{"formula": "CaCu2O4", "sg": "Pmna, No. 53", "xc": "HSE06", "calculated band gap [eV]": 2.4}
{"formula": "K2HSCl", "sg": "P21/m, No. 11", "case": "cell parameters taken from K2HSBr", "xc": "HSE06", "calculated band gap [eV]": 4.5}
{"formula": "Be2Zn2TeSe3", "sg": "C2", "xc": "PBEsol", "calculated band gap [eV]": 2.0}
{"formula": "MgPt2In", "sg": "I4/mmm", "case": "+3% biaxial strain in the (001) plane, other dimensions held", "xc": "r2SCAN-L", "calculated band gap [eV]": 0.0}
{"formula": "Pd8Ga", "sg": "I4/mmm, No. 139", "xc": "optPBE-vdW", "calculated band gap [eV]": 0.0}
{"formula": "trigonal Se", "sg": "P3121", "case": "+1.12% shear strain between [0001] and [1-100]", "xc": "QSGW", "calculated band gap [eV]": 1.9, "experiment": "unstrained Se (grey (trigonal), P3121): band gap = 1.8 eV"}
{"formula": "Ac2SeSBr2", "sg": "P-4m2, No. 115", "case": "+1.5% equibiaxial strain in (001)", "xc": "PBEsol", "calculated band gap [eV]": 2.8}
{"formula": "Mg2Zn3CdS2Se4", "sg": "P1, No. 1", "xc": "WC", "calculated band gap [eV]": 1.8}
{"formula": "Lu2AsBi", "sg": "R-3m", "case": "+1.2% biaxial strain in the (0001) plane", "xc": "PBEsol+D3", "calculated band gap [eV]": 0.0}
{"formula": "In5P4Sb", "sg": "I-4, No. 82", "case": "cell parameters taken from In5As4Sb", "xc": "HSE06", "calculated band gap [eV]": 0.6}
{"formula": "Pb4Sn2SeTe5", "sg": "P3m1, No. 156", "xc": "HSE06", "calculated band gap [eV]": 0.7}
{"formula": "CoAuBi3", "sg": "P21/m, No. 11", "case": "+1% equibiaxial strain in (001)", "xc": "TM", "calculated band gap [eV]": 0.0}
{"formula": "MgNaN", "sg": "Ama2", "xc": "HSE06", "calculated band gap [eV]": 0.4}
{"formula": "magnesium cyanamide", "sg": "P63/mmc, No. 194", "case": "+0.75% [1-100]/[11-20] shear strain", "xc": "r2SCAN", "calculated band gap [eV]": 4.1}
{"formula": "Ru2Ni", "sg": "I4/mmm, No. 139", "xc": "HISS", "calculated band gap [eV]": 0.0}
{"formula": "lead metatantalate", "sg": "C2/m, No. 12", "xc": "PBE0+SOC", "calculated band gap [eV]": 4.7}
{"formula": "BaBeGeO4", "sg": "Cm, No. 8", "xc": "MGGAC", "calculated band gap [eV]": 5.1}
{"formula": "GaAlSeS", "sg": "P3m1, No. 156", "case": "-1% equibiaxial strain in (0001)", "xc": "evGW0@r2SCAN", "calculated band gap [eV]": 2.5}
{"formula": "B4P3N", "sg": "Imm2", "case": "+2% biaxial strain in the (010) plane", "xc": "GW (G₀W₀@HSE06)", "calculated band gap [eV]": 1.2}
{"formula": "Sc2InGaN4", "sg": "Cmmm, No. 65", "xc": "r2SCAN+SOC", "calculated band gap [eV]": 1.0}
{"formula": "Cd5OTe4", "sg": "I-4m2, No. 119", "xc": "HSE06", "calculated band gap [eV]": 1.2}
{"formula": "Rb2PdO2", "sg": "Cmc21, No. 36", "case": "cell parameters taken from K2PdO2", "xc": "HSE06", "calculated band gap [eV]": 3.2}
{"formula": "BaPtSeO6", "sg": "P312, No. 149", "xc": "GW (G₀W₀@HSE06)", "calculated band gap [eV]": 4.7}
{"formula": "Na2ScCl5", "sg": "P4/mmm, No. 123", "xc": "HSE06", "calculated band gap [eV]": 4.7}